Computed values

When Mo2SSeTe2 (space group Pm) is calculated with rVV10, the E_f is -0.40 eV atom⁻¹.

When TiNbHf2N2 (space group Amm2, no. 38) is calculated with HSE06 (remark: doubtful: it includes the strain energy of another functional's geometry), the E_f is -1.24 eV atom⁻¹.

We ran SevenNet-0 (machine-learned potential) on Sn4S2SeTe (space group P4mm) and found that its E_f is -0.38 eV atom⁻¹.

We ran PBEsol on Ga4CdP4Se (space group R3m, no. 160) and found that its E_f is -0.40 eV atom⁻¹.

When Zn2HgMgTe4 (space group R3m, no. 160) is calculated with PET-OMat-S (machine-learned potential), the E_f is -0.48 eV atom⁻¹.

When BiLaCa2O6 (space group R-3, no. 148) is calculated with HSE06, the E_f is -2.39 eV atom⁻¹.

When CuKS (space group P-6m2, no. 187) is calculated with LDA, the E_f is -0.82 eV atom⁻¹.

We ran HSE06 on Hf2Cu3Ga (space group R-3m) (remark: doubtful: it includes the strain energy of another functional's geometry) and found that its E_f is -0.20 eV atom⁻¹.

We ran SCAN on HfGeN2O (space group I4mm) (remark: doubtful: it includes the strain energy of another functional's geometry) and found that its E_f is -1.34 eV atom⁻¹.

When Ga4HgAs4Se (space group R3m, no. 160) is calculated with PBEsol, the E_f is -0.29 eV atom⁻¹.

When IrCu3 (space group Pm-3m) is calculated with SCAN+rVV10, the E_f is 0.12 eV atom⁻¹.

When NbTaLa2Se8 (space group C2, no. 5) is calculated with PBEsol, the E_f is -1.16 eV atom⁻¹.